Calculated properties

| crystal | case | method | remark | top-interface CBO shift from the stoichiometric-interface value [eV] |
|---|---|---|---|---|
| shorted metal-ferroelectric-metal structure of Pca2_1 HfO2(001) with Mo(110) as top and bottom electrodes | 8 cation planes thick, bcc Mo strained to fit the film, abrupt single-domain model, polarization counted from cubic fluorite, with 1 O removed for each outermost cation at its top interface, polarized away from the top interface | PBEsol on r²SCAN+rVV10 geometries | not checked against measurements | -0.26 |
| a shorted capacitor of wurtzite Al0.67Sc0.33N (0001) between Mo(110) electrodes | 8 cation planes thick, ordered alloy with zigzag chains of the rarer cation, bcc Mo strained to fit the film, single domain, with 1/3 F added for each outermost cation at its top interface, polarized away from the top interface | TASK on r²SCAN+rVV10 geometries | not checked against measurements; an interface reacted | 0.04 |
| shorted metal-ferroelectric-metal structure of Pca2_1 Hf0.5Zr0.5O2(001) with W(110) as top and bottom electrodes | 8 cation planes thick, ordered alloy, bcc W strained to fit the film, abrupt single-domain model, polarization counted from cubic fluorite, with 1/2 O removed and 1/2 F added for each outermost cation at its top interface, polarized toward the top interface | PBEsol on r²SCAN+rVV10 geometries | not checked against measurements | -0.12 |
| MFM capacitor at 0 V (ferroelectric: Pca21 Hf0.5Zr0.5O2 (001), both electrodes: Si-terminated CoSi2 (001)) | 8 cation planes thick, ordered alloy, fluorite-type CoSi2 strained to fit the film, abrupt single-domain model, polarization counted from cubic fluorite, with 1/2 O added for each outermost cation at its top interface, polarized toward the top interface | LDA on r²SCAN+rVV10 geometries | not checked against measurements; the electrode is strained by up to 5.1% | -0.39 |
| a shorted capacitor of polar (Pca21) Hf0.5Zr0.5O2 (111) between Rh(111) electrodes | 6 cation planes thick, ordered alloy, fcc Rh strained to fit the film, abrupt single-domain model, polarization counted from cubic fluorite, with 1/2 O added for each outermost cation at its top interface, polarized away from the top interface | r²SCAN+rVV10 | not checked against measurements | 0.60 |
| short-circuited TiN(111)/Al0.67Sc0.33N(0001)/TiN(111) capacitor with a wurtzite film and Ti-terminated electrodes | 8 cation planes thick, ordered alloy with zigzag chains of the rarer cation, rock-salt TiN strained to fit the film, abrupt single-domain model, with Sc in place of all the outermost cations at its top interface, polarized toward the top interface | TASK on r²SCAN+rVV10 geometries | not checked against measurements; the electrode is strained by up to 5.6% | -0.31 |
| a shorted capacitor of polar (Pca21) Hf0.5Zr0.5O2 (111) between Pt(111) electrodes | 6 cation planes thick, ordered alloy, fcc Pt strained to fit the film, abrupt single-domain model, polarization counted from cubic fluorite, with Nb in place of all the outermost cations and 1/2 O added for each outermost cation at its top interface, polarized toward the top interface | RPBE on r²SCAN+rVV10 geometries | not checked against measurements; an electrode reconstructed; rough, as the potential in the film isn't linear; the film became distorted at an interface; an electrode reconstructed in the reference capacitor | -0.41 |
| a shorted capacitor of wurtzite Al0.67Sc0.33N (0001) between Ru(0001) electrodes | 8 cation planes thick, ordered alloy with zigzag chains of the rarer cation, hcp Ru strained to fit the film, abrupt single-domain model, with 1/3 N removed for each outermost cation at its top interface, polarized away from the top interface | TASK on r²SCAN+rVV10 geometries | not checked against measurements | -0.18 |